Computed values

Formula; Space group; Theory; Remark; Result
SrCaHf2O6; Pmc21; r2SCAN; signs depend on the cell's orientation; "second-harmonic coefficient (d31) -0.24 pm/V; second-harmonic coefficient (d33) -0.10 pm/V; second-harmonic coefficient (d32) 0.00 pm/V"
CaAg₂SnS₄; I-42m; r2SCAN; signs depend on the cell's orientation; second-harmonic coefficient (d14) -15.0 pm/V
CsHgBr₃; P3₁21; r2SCAN; signs depend on the cell's orientation; second-harmonic coefficient (d11) 0.01 pm/V
ZnGaAlTe₃Se; P1; r2SCAN; signs depend on the cell's orientation; "second-harmonic coefficient (d14) -54.4 pm/V; second-harmonic coefficient (d32) -13.1 pm/V; second-harmonic coefficient (d22) -6.23 pm/V; second-harmonic coefficient (d23) -5.03 pm/V; second-harmonic coefficient (d12) -4.09 pm/V; second-harmonic coefficient (d31) 4.09 pm/V"
ordered Mg₀.₇₅Zn₀.₂₅Te; P-43m; r2SCAN; signs depend on the cell's orientation; second-harmonic coefficient (d14) 15.9 pm/V
LaYZn₂As₂O₂; P4mm; r2SCAN; signs depend on the cell's orientation; "second-harmonic coefficient (d33) 3.93 pm/V; second-harmonic coefficient (d31) -3.01 pm/V"
Ba₂Cu₂O₅; Pna2₁; r2SCAN; signs depend on the cell's orientation; "second-harmonic coefficient (d33) -34.6 pm/V; second-harmonic coefficient (d32) -0.49 pm/V; second-harmonic coefficient (d31) 0.38 pm/V"
ordered Mg₀.₅Zn₀.₅Te; Pmn2₁; r2SCAN; signs depend on the cell's orientation; "second-harmonic coefficient (d33) -29.8 pm/V; second-harmonic coefficient (d31) 13.9 pm/V; second-harmonic coefficient (d32) 11.0 pm/V"
FeSi₄P₄; P1; r2SCAN; signs depend on the cell's orientation; "second-harmonic coefficient (d23) -6.97 pm/V; second-harmonic coefficient (d31) -6.57 pm/V; second-harmonic coefficient (d12) -3.15 pm/V; second-harmonic coefficient (d13) 0.74 pm/V"
Ba₃SnO₄; Pmn2₁; r2SCAN; signs depend on the cell's orientation; "second-harmonic coefficient (d31) 2.77 pm/V; second-harmonic coefficient (d33) -1.78 pm/V; second-harmonic coefficient (d32) 0.95 pm/V"
CdGaAsS; R3m; r2SCAN; signs depend on the cell's orientation; "second-harmonic coefficient (d33) -52.7 pm/V; second-harmonic coefficient (d22) 47.8 pm/V; second-harmonic coefficient (d31) 25.8 pm/V"
ZnInGaTe₃S; P1; r2SCAN; signs depend on the cell's orientation; "second-harmonic coefficient (d14) 67.7 pm/V; second-harmonic coefficient (d12) -15.3 pm/V; second-harmonic coefficient (d23) 9.14 pm/V; second-harmonic coefficient (d22) 8.81 pm/V; second-harmonic coefficient (d32) 6.49 pm/V; second-harmonic coefficient (d16) 4.59 pm/V"
Zr₂TiSnO₈; P2; r2SCAN; signs depend on the cell's orientation; "second-harmonic coefficient (d22) 3.42 pm/V; second-harmonic coefficient (d23) 2.08 pm/V; second-harmonic coefficient (d14) -0.45 pm/V; second-harmonic coefficient (d16) 0.22 pm/V"
Cu₂InBS₄; I-4; r2SCAN; signs depend on the cell's orientation; "second-harmonic coefficient (d31) -49.7 pm/V; second-harmonic coefficient (d14) -0.61 pm/V"
AgInGeSe4; I-4; r2SCAN; signs depend on the cell's orientation; "second-harmonic coefficient (d14) -42.4 pm/V; second-harmonic coefficient (d31) 21.2 pm/V"
BiGeF₇; P2₁; r2SCAN; signs depend on the cell's orientation; "second-harmonic coefficient (d16) 0.35 pm/V; second-harmonic coefficient (d22) -0.32 pm/V; second-harmonic coefficient (d14) 0.10 pm/V; second-harmonic coefficient (d23) 0.08 pm/V"
SrSbAsO₆; P312; r2SCAN; signs depend on the cell's orientation; second-harmonic coefficient (d22) 1.29 pm/V
Ba₅Ga₆O₁₄; Cmc2₁; r2SCAN; signs depend on the cell's orientation; "second-harmonic coefficient (d32) -0.23 pm/V; second-harmonic coefficient (d33) 0.12 pm/V; second-harmonic coefficient (d31) 0.08 pm/V"
Al₂GeTe₄; I-4; r2SCAN; signs depend on the cell's orientation; "second-harmonic coefficient (d31) 18.1 pm/V; second-harmonic coefficient (d14) -3.37 pm/V"
BaZnGeSe₄; Ama2; r2SCAN; signs depend on the cell's orientation; "second-harmonic coefficient (d32) -27.5 pm/V; second-harmonic coefficient (d31) 26.5 pm/V; second-harmonic coefficient (d33) -0.70 pm/V"
KZn(CO₃)F; P-6c2; r2SCAN; signs depend on the cell's orientation; second-harmonic coefficient (d22) 0.99 pm/V
BaCu₂F₈; C2; r2SCAN; signs depend on the cell's orientation; "second-harmonic coefficient (d22) 20.4 pm/V; second-harmonic coefficient (d16) -2.09 pm/V; second-harmonic coefficient (d14) 1.29 pm/V; second-harmonic coefficient (d23) 0.97 pm/V"
wurtzite BP; -; r2SCAN; signs depend on the cell's orientation; "second-harmonic coefficient (d33) -5.11 pm/V; second-harmonic coefficient (d31) 4.51 pm/V"
BaAg₂SnTeS₃; P1; r2SCAN; signs depend on the cell's orientation; "second-harmonic coefficient (d22) -26.7 pm/V; second-harmonic coefficient (d32) 18.6 pm/V; second-harmonic coefficient (d23) 16.7 pm/V; second-harmonic coefficient (d12) 13.5 pm/V; second-harmonic coefficient (d13) 7.41 pm/V; second-harmonic coefficient (d31) -6.95 pm/V"